Simulation summary

compound, symmetry, case, theory, remark, result
ordered Sc₀.₅Ga₀.₅N, P4̄m2, uniaxial strain ε = +4.5% along [100], DFT (LDA), -, harmonic mean of the directional hole effective masses 1.329 m₀; E_strained − E_unstrained 13.29 meV/atom; uniaxial normal stress (compression negative) 7.179 GPa
Bi1 Sb1 Sn1 Te4, -, "2D slab, uniaxial strain of +2% in the sheet plane, transverse to the shortest primitive vector", LAK, -, harmonic mean of the directional hole effective masses 0.351 m₀
InAlAsP, Pmm2, -, DFT-PBEsol, -, harmonic mean of the directional hole effective masses 0.179 m₀
Bi2RuTiO6, R3, -, DFT-PBEsol, -, harmonic mean of the directional hole effective masses 1.535 m₀
lithium niobite (LiNbO₂), P6₃/mmc, (0001)-plane biaxial strain: +1%, DFT-PBEsol, -, harmonic mean of the directional hole effective masses 0.605 m₀; E_strained − E_unstrained 2.855 meV/atom; ⟨σ∥⟩ (tension positive) 5.299 GPa
AlBN2, Amm2, -, DFT (LDA), doubtful, harmonic mean of the directional hole effective masses 1.118 m₀
Fe1 H6 Mg1 Sr1, F4̄3m, -, DFT-PBEsol, doubtful, harmonic mean of the directional hole effective masses 7.493 m₀
silver orthovanadate (Ag₃VO₄), P1̄, (001)-plane biaxial strain: +3%, DFT (r2SCAN), -, harmonic mean of the directional hole effective masses 1.240 m₀; E_strained − E_unstrained 3.890 meV/atom; ⟨σ∥⟩ (tension positive) 1.521 GPa
ordered In₀.₅Ga₀.₅P₀.₅As₀.₅, I2₁2₁2₁, "uniaxial strain ∥ [010]: -1.5%, transverse dimensions constant", DFT-PBEsol, -, harmonic mean of the directional hole effective masses 0.082 m₀; E_strained − E_unstrained 1.813 meV/atom; uniaxial normal stress (compression negative) -1.525 GPa
ordered Sn₀.₂Si₀.₈C, P3m1, -, GFN1-xTB (tight binding), -, harmonic mean of the directional hole effective masses 1.204 m₀; isotropic shear modulus μ (Hill approximation) 121.9 GPa; E_Hill 303.7 GPa; elastic stiffness c11 400.4 GPa; elastic stiffness c12 125.6 GPa
O5 Sb1 Ta1, Amm2, -, DFT-PBE, -, harmonic mean of the directional hole effective masses 2.034 m₀; maximum zone-centre vibrational frequency of the computational cell 961.3 1/cm
Cd1 Ge1 H2 O4, Pm, (001)-plane biaxial strain: -3%, DFT (r2SCAN), -, harmonic mean of the directional hole effective masses 1.528 m₀
ordered In₀.₂₅Sc₀.₇₅N, Pmm2, (001)-plane biaxial strain: +3%, DFT (r2SCAN), doubtful, harmonic mean of the directional hole effective masses 0.409 m₀
ordered ZnTe₀.₂₅S₀.₂₅Se₀.₅, P3m1, (0001)-plane biaxial strain: +1%, DFT (r2SCAN), -, harmonic mean of the directional hole effective masses 0.325 m₀; E_strained − E_unstrained 1.798 meV/atom; ⟨σ∥⟩ (tension positive) 1.262 GPa
ordered Hf₁.₅Zr₁.₅SiO₈, C2, -, DFT-PBEsol, -, harmonic mean of the directional hole effective masses 2.286 m₀
Cd1 S6 Sn5, Pm, (010)-plane biaxial strain: +1.5%, r2SCAN+rVV10, -, harmonic mean of the directional hole effective masses 0.386 m₀; E_strained − E_unstrained 1.750 meV/atom; ⟨σ∥⟩ (tension positive) 0.760 GPa